Cu(SO₂)₄(AsF₆)₂ in P2₁/c
functional: r2SCAN+rVV10
shear modulus: 7 GPa
E: 20 GPa

Ti₂ReO₆ in P2₁/c
functional: r²SCAN
shear modulus: 105 GPa
E: 271 GPa

SiB₂₀P₂₀ in I4₁md
functional: r²SCAN
shear modulus: 169 GPa
E: 379 GPa

CsRbPbSn in C2/c
functional: r2SCAN+rVV10
shear modulus: 5 GPa
E: 14 GPa

Be23Si5N22 in Pm
functional: r²SCAN
shear modulus: 177 GPa
E: 422 GPa

Cu₁₅Fe₃Sc₁₅GaAlTiO₃₈N in P3
functional: r2SCAN+U
shear modulus: 48 GPa
E: 129 GPa

Rb₃Cu₂Br₃Cl₆ in R3̄c
functional: r²SCAN
shear modulus: 6 GPa
E: 15 GPa

TbV4Fe8 in I4/mmm
functional: r²SCAN
shear modulus: 71 GPa
E: 182 GPa

bcc Fe in Im-3m
functional: r²SCAN
shear modulus: 66 GPa
E: 177 GPa
experiment: shear modulus 81.6 GPa (293 K, soft), Young's modulus 200 GPa (bcc, average)

Cu₃HgS₈ in R3̄
functional: r2SCAN+rVV10
shear modulus: 32 GPa
E: 86 GPa

Y3FeC4 in Immm
functional: r²SCAN
shear modulus: 85 GPa
E: 209 GPa

Na₂Ni₂(SO₄)₃ in C2/c
functional: r2SCAN+U
shear modulus: 40 GPa
E: 100 GPa